According to r2SCAN, CoAl3 (P6_3/mmc) has a lattice constant a of 4.116 Å and a lattice constant c of 7.500 Å.

According to PBEsol, Lu2MnSe4 (I41/amd) has a lattice constant a of 7.964 Å and a lattice constant c of 11.24 Å.

According to HSE06, Pt substituting for Si in Bi2Si3O9 (P63/m) (1 in 6) has a lattice constant a of 6.861 Å, a lattice constant c of 9.651 Å, a mean distance from the doped site to its 4 nearest neighbours of 1.929 Å and a change in volume per atom of 0.086 %.

According to r2SCAN, a Ge_{Al} center in Mg6ZnAl (P-6m2) (substitution level 1/6) has a lattice constant a of 6.144 Å, a lattice constant c of 4.911 Å, a mean distance from the doped site to its 12 nearest neighbours of 3.040 Å and a change in volume per atom of -0.311 %.

According to r2SCAN+rVV10, CdMn2Br6 (P-31m) has a lattice constant a of 6.733 Å, a lattice constant c of 6.259 Å, a density of 4.742 g/cm³, a mean distance to the nearest neighbour of 2.699 Å and a mean spacing of the layers of 6.259 Å.

At the r2SCAN level, Cd3Zn3S2Se4 (Pm) shows a lattice constant a of 7.105 Å, a lattice constant b of 4.090 Å and a lattice constant c of 10.12 Å.

According to r2SCAN, Pt substituting for Mo in A15 Mo3Sn (Pm-3n) (1 in 24) has a lattice constant a of 5.098 Å, a mean distance from the doped site to its 14 nearest neighbours of 2.981 Å and a change in volume per atom of 0.251 %.

At the r2SCAN level, MgPd7As2Te2 (I4/mmm) shows a lattice constant a of 3.944 Å and a lattice constant c of 29.36 Å.